DFT results

## Ru(0001), with a quarter layer of O in hcp hollows (2×2), surface O atom (bonded to 3 Ru, and to Hf of the adsorbate; 0.1 Å above the adsorbate-free surface's top heavy atom) beside intact adsorbed Hf(OtBu)4, coverage 0.57 per nm²
r2SCAN+rVV10 results
remark: a bond of the surface opens
shortest bond length O-Ru: 2.05 Å
longest bond length O-Ru: 2.06 Å
bond length O-Hf (to the adsorbate): 2.17 Å